Calculated properties

Crystal  Method  Remark  log₁₀ of the second-order rate constant (cm³ molecule⁻¹ s⁻¹) in the infinite-pressure limit at 100 °C  log₁₀ of the second-order rate constant (cm³ molecule⁻¹ s⁻¹) in the infinite-pressure limit at 200 °C  log₁₀ of the second-order rate constant (cm³ molecule⁻¹ s⁻¹) in the infinite-pressure limit at 300 °C  log₁₀ of the second-order rate constant (cm³ molecule⁻¹ s⁻¹) in the infinite-pressure limit at 400 °C
protonolysis reaction Ta(CH₃)Cl₄(g) + HCl(g) → TaCl₅(g) + CH₄(g)  transition-state theory with Eckart tunneling on ωB97M-V//ωB97X-D3(BJ)  this method missed its lab check on rates  -18.8  -17.7  -16.9  -16.4
protonolysis reaction Mo(NH₂)Cl₄(g) + NH₃(g) → Mo(NH₂)₂Cl₃(g) + HCl(g)  transition-state theory with Eckart tunneling on PBE0-D3(BJ)//ωB97X-D3(BJ)  the same calculation in ωB97M-V missed its lab check on rates  -17.5  -16.7  -16.1  -15.7
protonolysis reaction SiH₂I₂(g) + CH₃SH(g) → SiH₂ISCH₃(g) + HI(g)  transition-state theory with Eckart tunneling on ωB97M-V//ωB97X-D3(BJ)  this method missed its lab check on rates; part of the path wasn't followed, so the barrier may be higher  -24.8  -22.6  -21.1  -20.1
the gas-phase protolysis SiH3N(CH3)2 + CH3SH → SiH3SCH3 + HN(CH3)2  transition-state theory with Eckart tunneling on CCSD(T)//ωB97X-D3(BJ)  the same calculation in ωB97M-V missed its lab check on rates; part of the path wasn't followed, so the barrier may be higher  -24.0  -22.0  -20.7  -19.8